compound & space group & method & result \\
\hline
monoclinic WTa$_2$Se$_6$ & C2/m, monoclinic & r²SCAN+rVV10 & single-crystal elastic constant C46 18.4 GPa \\
TaNb6Ru & I4/mmm & r²SCAN & ε$_2$^inter(0.5 eV) 112; ε$_2$^inter(0.75 eV) 85; ε$_2$^inter(1 eV) 55; ε$_2$^inter(1.25 eV) 39; ε$_2$^inter(1.5 eV) 35; ε$_2$^inter(2 eV) 29 \\
cubic Fe$_5$Mg & F-43m, cubic & r²SCAN & average Bader volume per Mg atom 5.4 Å³; average Bader volume per Fe atom 14.8 Å³ \\
monoclinic Sr$_2$I$_3$Br & C2/m, monoclinic & r²SCAN+rVV10 & Bader partial charge averaged over Sr sites 1.57 e; Bader partial charge averaged over I sites -0.77 e; Bader partial charge averaged over Br sites -0.83 e \\